First-principles data

compound; symmetry; theory; formation energy from the elements [eV atom⁻¹]
Ag3ThBr8; R-3m; r2SCAN+rVV10; -1.0
BaInAsO; No. 26; r2SCAN+rVV10; -1.5